Task: estimate the r2SCAN and r2SCAN+rVV10 result for BaAu2SnSe4 in I222.
Answer: static dielectric constant κ 12.8

Task: estimate the r2SCAN result for LuAlO₃ in Pnma.
Answer: theoretical band-gap energy 6.77 eV

Task: estimate the r2SCAN+rVV10 result for Sr₆Te₃SeS₂ in C2/m (at 600 K).
Answer: cubic anharmonic force as a percentage of the harmonic force at classical thermal displacements 26, % of heat-carrying phonon scattering from 4ph processes 13 and percentage of κ_lat carried by phonon coherences 12

Task: estimate the r2SCAN+rVV10 and r2SCAN result for MgHg2S3 in Imm2.
Answer: frequency of the strongest IR mode 203 cm-1, integrated molar absorption coefficient of the strongest IR band 479 km/mol, ΣI_IR 2230 km/mol and highest polar longitudinal optical phonon frequency 376 cm-1

Q: What does r2SCAN give for Li₄(OH)₃Br in P2₁/m?
A: The high-frequency relative permittivity is 2.34, the vibrational part of the static dielectric constant is 2.30, the refraction index is 1.53, the birefringence is 0.010, the below-gap reflectance is 0.044 and the electronic part of the polarisability (αel) is 9.68 Å³ per formula unit.

Q: What does r2SCAN+rVV10 give for NiMnFeS₃ in P2₁/m (remark: may be too low, without LO-TO splitting)?
A: The highest phonon frequency ω_max is 385 cm-1.

Q: What does r2SCAN and r2SCAN+rVV10 give for BaIn₂Se₂S₂ in Cccm?
A: The static dielectric constant κ is 9.2.

Q: What does r2SCAN give for orthorhombic Y₃Ge₅?
A: The superconducting pairing gap is 0.77 meV, the relative variation of the superconducting energy gap Δ is 65 %, the superconducting London penetration depth is 100 nm, the coherence length ξ is 57 nm, the electronic specific heat coefficient γ including electron-phonon enhancement is 14 mJ/(K² mol of formula units) and the N(EF) for both spins is 0.40 per eV per atom.